First-principles data

| Crystal | Symmetry | Method | Result |
|---|---|---|---|
| K₂FeP₂S₆ | P2₁/c | r2SCAN | field gradient Vzz (P) -1.37 ×10²¹ V/m²; field gradient's asymmetry (P) 0.35 |
| PbAlTeO6 | P-31c | r2SCAN | field gradient Vzz (Te) 4.30 ×10²¹ V/m²; field gradient's asymmetry (Te) 0.00; field gradient Vzz (O) 10.6 ×10²¹ V/m²; field gradient's asymmetry (O) 0.92; quadrupole coupling size (O) 6.54 MHz; highest NQR line (O) 1.75 MHz |
| CsAgAsSe₃ | C2/m | r²SCAN+rVV10 | field gradient Vzz (Cs) 4.48 ×10²¹ V/m²; field gradient's asymmetry (Cs) 0.24; quadrupole coupling size (Cs) 0.372 MHz; highest NQR line (Cs) 0.079 MHz; field gradient Vzz (Ag) -19.2 ×10²¹ V/m²; field gradient's asymmetry (Ag) 0.26 |
| Ru₂CuZn | P4mm | r2SCAN | field gradient Vzz (Cu) 1.36 ×10²¹ V/m²; field gradient's asymmetry (Cu) 0.00; quadrupole coupling size (Cu) 7.22 MHz; highest NQR line (Cu) 3.61 MHz; field gradient Vzz (Zn) -0.46 ×10²¹ V/m²; field gradient's asymmetry (Zn) 0.00 |